First-principles data

* calcium cobalt nitride Ca3CoN3 (#63): DFT-r2SCAN (remark: Some of its fitted couplings may be false, so none of these values can be relied on) site-averaged Co spin moment (incl. induced contributions) 2 μ_B
* rubidium thallium chromium bromide RbTl2CrBr6 (#148): r2SCAN+U+rVV10 site-averaged Cr spin moment (incl. induced contributions) 3 μ_B
* cobalt zinc germanide Co2ZnGe (#123): DFT-r2SCAN site-averaged Co spin moment (incl. induced contributions) 0.60 μ_B
* NiSeO4 (#15): r2SCAN+U site-averaged Ni spin moment (incl. induced contributions) 2 μ_B